When a neutral Hf vacancy defect (v_{Hf}) (next to 1 N and 2 O) in Hf4NO (space group P-1) (36-atom cell) is calculated with HSE06 hybrid DFT, the average DOS within approximately ±0.4 eV of the Fermi level is 0.362 states/eV per atom.

We ran r2SCAN+SOC on the hafnium zirconium titanium nitride HfZr4TiN6 (space group P4mm) and found that its average DOS within approximately ±0.4 eV of the Fermi level is 0.353 states/eV per atom.

When In-site Cd (Cd_{In}) (next to 10 In and 2 Y) in Y-In compound YIn7 (space group Fm-3m) (1 in 28) is calculated with DFT-LDA, the average DOS within approximately ±0.4 eV of the Fermi level is 0.482 states/eV per atom.

When Cu-site Mg (Mg_{Cu}) in θ-Al2Cu (25% Mg) is calculated with HSEsol, the average DOS within approximately ±0.4 eV of the Fermi level is 0.266 states/eV per atom.

We ran r2SCAN-L on Br-site Se (Se_{Br}) (site 3 of 4) in Sc7CBr12 (space group R3) (1 in 24) and found that its average DOS within approximately ±0.4 eV of the Fermi level is 0.428 states/eV per atom.

When a neutral Hf vacancy defect (v_{Hf}) in Hf-Zr-Nb-Sn compound HfZrNb2Sn2 (space group I4mm) (30-atom cell) is calculated with r2SCAN meta-GGA, the average DOS within approximately ±0.4 eV of the Fermi level is 0.666 states/eV per atom.

We ran HSE06 hybrid DFT on SnPbSi6C4Ge4 (space group Amm2) and found that its average DOS within approximately ±0.4 eV of the Fermi level is 0.216 states/eV per atom.

We ran WC on a neutral La vacancy defect (v_{La}) in La-Au-Cu compound LaAuCu4 (space group F-43m) (24-atom cell) and found that its average DOS within approximately ±0.4 eV of the Fermi level is 0.450 states/eV per atom.

When F substituting for O (site 7 of 8) in Ca2Ru3O8 (space group P1) (1 in 16) is calculated with DFT (PBEsol) (remark: doubtful: the moment doesn't fit the electron count, so bands are partly filled on this k-mesh), the average DOS within approximately ±0.4 eV of the Fermi level is 0.537 states/eV per atom, the spin polarisation near the Fermi level is -7.07 %, the cell spin magnetic moment is 2.012 μB and the largest local magnetic moment (spin contribution) is 0.888 μB.

We ran optB88-vdW on Zn-site Au (Au_{Zn}) in La-Co-Zn-Bi compound La2CoZnBi (space group P4/mmm) (1 in 6) and found that its average DOS within approximately ±0.4 eV of the Fermi level is 0.441 states/eV per atom.

We ran HSE06 hybrid DFT on the Co-Pt-Ni-Al compound CoPtNi3Al3 (space group Amm2) and found that its average DOS within approximately ±0.4 eV of the Fermi level is 0.359 states/eV per atom.

We ran HSE06 hybrid DFT on a neutral Hf-on-Nb antisite defect (Hf_{Nb}) (site 1 of 3) in hafnium titanium niobium carbide Hf2Ti3Nb3C4 (space group P3m1) (48-atom cell) and found that its average DOS within approximately ±0.4 eV of the Fermi level is 0.487 states/eV per atom.

When Hg substituting for Au in Ti3Ni2Au3 (space group P-62m) (1 in 9) is calculated with r2SCAN meta-GGA, the average DOS within approximately ±0.4 eV of the Fermi level is 0.815 states/eV per atom.

When Ba3Pd2PtMn3Ga3 (space group Cm) is calculated with r2SCAN meta-GGA, the average DOS within approximately ±0.4 eV of the Fermi level is 0.453 states/eV per atom, the spin polarisation near the Fermi level is 17.31 %, the largest local magnetic moment (spin contribution) is 4.064 μB and the ΔH_mix relative to BaPdMnGa (R3m) and BaPtMnGa (R3m) is -0.308 meV/atom.

When the Ca-Ir-Zn compound Ca3Ir2Zn3 (space group Cmcm) is calculated with DFT-LDA, the average DOS within approximately ±0.4 eV of the Fermi level is 0.395 states/eV per atom.

We ran r2SCAN+D3(BJ)-ATM on a neutral Sn vacancy (4-fold site) in Rh3Sn7 (space group Im-3m) (40-atom cell) and found that its average DOS within approximately ±0.4 eV of the Fermi level is 0.338 states/eV per atom.

When the Ta-Mo-Ru-Pt compound TaMoRuPt (space group Pmmm) is calculated with HISS, the average DOS within approximately ±0.4 eV of the Fermi level is 0.508 states/eV per atom.

When the Ta-Mn-Ga compound TaMn2Ga (space group Fm-3m) is calculated with DFT-LDA, the average DOS within approximately ±0.4 eV of the Fermi level is 0.915 states/eV per atom, the spin polarisation near the Fermi level is -64.63 % and the largest local magnetic moment (spin contribution) is 1.131 μB.

We ran r2SCAN+SOC on B1 InSe and found that its average DOS within approximately ±0.4 eV of the Fermi level is 0.435 states/eV per atom.

When a neutral Ta vacancy (next to 5 Al, 7 Cu, 3 Ta and 1 W) in Ta3WCu4Al4 (space group Cm) (36-atom cell) is calculated with HSE06 hybrid DFT, the average DOS within approximately ±0.4 eV of the Fermi level is 0.326 states/eV per atom.

We ran r2SCAN+SOC on the Sr-Ir-In compound Sr2IrIn2 (space group C2/m) and found that its average DOS within approximately ±0.4 eV of the Fermi level is 0.627 states/eV per atom.

When a neutral Ga vacancy defect (v_{Ga}) (site 3 of 3) in Mg-In-Ga compound Mg6InGa5 (space group C2/m) (24-atom cell) is calculated with DFT-LDA, the average DOS within approximately ±0.4 eV of the Fermi level is 0.378 states/eV per atom.

When a neutral Zr-on-Cu antisite defect (Zr_{Cu}) in Hf-Zr-Cu compound HfZr2Cu (space group P4/mmm) (32-atom cell) is calculated with HISS, the average DOS within approximately ±0.4 eV of the Fermi level is 0.811 states/eV per atom.

We ran optB88-vdW on Cu-site Ag (Ag_{Cu}) in calcium copper nitride Ca2CuN2 (space group I4/mmm) (1 in 9) and found that its average DOS within approximately ±0.4 eV of the Fermi level is 0.613 states/eV per atom.